Calculations on MgZn4O5 (R3m) with PBE yield an electron band mass of 0.18 m_e.
Calculations on monoclinic ordered Bi2Se1.5Te1.5 (Pm) (+1.5% biaxial strain parallel to (001)) with PBE+D3(BJ) (remark: doubtful: the k-points may have missed a band edge, or a crossing of bands) yield an electron band mass of 0.15 m_e.